DFT results

Q: What does PBEsol give for a Bi2InPd6(10-10) slab (P-62m) (d_slab = 13.0 Å)?
A: The E_surf is 1.07 J m⁻².

Q: What does PET-OMat-S (machine-learned potential) give for a Ni2SmSi2(100) slab (I4/mmm) (d_slab = 4.0 Å)?
A: The E_surf is 1.56 J m⁻².

Task: estimate the r2SCAN result for the (010) surface of Ta3Nb2C5 (Immm) (8.9 Å film).
Answer: E_surf 1.62 J m⁻²

Q: What does EAM (force field) give for a Co3Mo(100) slab (Pmmn) (d_slab = 4.0 Å)?
A: The E_surf is 1.79 J m⁻².